crystal, space group, theory, refractive index for polarisation parallel to the a-axis, refractive index for light polarized along the b axis, refractive index for polarisation parallel to the c-axis
Al4MgS7, "Pmn21, orthorhombic", r2SCAN, 2.061, 2.009, 1.995